Calculations on NiSiS (Pca2_1) (same cell size and shape as PtSiS) with MS-B86bl yield a hole mass (harmonic mean over directions) of 0.410 m_e. With r2SCAN, we obtain for Mg2Sb2O7 (P-1) (remark: doubtful) a hole mass (harmonic mean over directions) of 2.438 m_e. With TASK, we obtain for vacancy-ordered double perovskite Rb2SeBr6 (Fm-3m) (at 8 GPa) a hole mass (harmonic mean over directions) of 1.053 m_e. Calculations on C28H10F8Se4 (P2_1/c) (same cell size and shape as C28H10F8S4) with optB88-vdW (remark: doubtful) yield a hole mass (harmonic mean over directions) of 1.858 m_e. With rVV10, we obtain for C2H12N12O4 (C2/c) (4 GPa) (remark: doubtful) a hole mass (harmonic mean over directions) of 8.607 m_e. With r2SCAN+D3(BJ), we obtain for Sr3Bi2Se6 (R-3m) (under uniaxial strain of -2.4% in the [1-100] direction) a hole mass (harmonic mean over directions) of 0.688 m_e, an energy relative to the unstrained cell of 3.390 meV/atom and a uniaxial stress, positive in tension of -1.467 GPa. Calculations on alpha-NiMoO4 (biaxially strained by +2.4% in the (100) plane, cell otherwise fixed) with HSE06 (remark: doubtful) yield a hole mass (harmonic mean over directions) of 1.830 m_e. With LAK, we obtain for Lu2AlNbO7 (Cm) (+0.8% biaxial strain in the (001) plane) a hole mass (harmonic mean over directions) of 3.615 m_e, an energy relative to the unstrained cell of 1.050 meV/atom and a mean in-plane stress, positive in tension of 1.841 GPa. With rVV10, we obtain for C7H4Cl2O (P21) (remark: doubtful) a hole mass (harmonic mean over directions) of 2.470 m_e. Calculations on Li3MoO3H3 (R3) with WC (remark: doubtful) yield a hole mass (harmonic mean over directions) of 3.218 m_e. Calculations on B7NP6 (I-4m2) with r2SCAN-L yield a hole mass (harmonic mean over directions) of 0.317 m_e. With PBEsol, we obtain for a sheet of WMoO6 (+1.6% biaxial strain in its plane) a hole mass (harmonic mean over directions) of 1.233 m_e, an energy relative to the unstrained cell of 4.937 meV/atom and a mean in-plane stress, positive in tension of 3.217 N/m. With PBEsol, we obtain for TlPbI2Br (Pmmm) a hole mass (harmonic mean over directions) of 0.313 m_e. Calculations on AgH2OCl (Pmma) with r2SCAN+D4 (remark: doubtful) yield a hole mass (harmonic mean over directions) of 1.102 m_e. With PBEsol, we obtain for Na2Nb2Se3S (P3m1) a hole mass (harmonic mean over directions) of 0.706 m_e, a shear modulus (Hill average) of 44.99 GPa, a Young's modulus (Hill average) of 111.5 GPa, an elastic constant C11 of 146.6 GPa and an elastic constant C12 of 42.51 GPa. Calculations on KAg3ZnC6N6 (P312) (same cell size and shape as KAg3CdC6N6) with PBEsol (remark: doubtful: it relaxed to a cell whose proportions differ from the given one's by over 8%) yield a hole mass (harmonic mean over directions) of 0.830 m_e.